| formula | symmetry | case | method | result |
|---|---|---|---|---|
| tetragonal scandium tantalate (ScTaO4) | I-4m2 | - | MACE-MPA-0 (machine-learned potential) | elastic constant C44 40.73 GPa; Poisson's ratio (Hill average) 0.349; longitudinal speed of sound in a polycrystal 6.346 km/s; transverse speed of sound in a polycrystal 3.058 km/s; elastic Debye temperature 429.7 K |
| Sr4Br3Cl5 | Pm | +1.8% shear strain between [100] and [010] | r2SCAN | mean distance to the nearest neighbour 2.966 Å; shortest distance from Br to its first shell of neighbours 3.030 Å; longest distance from Br to its first shell of neighbours 3.148 Å |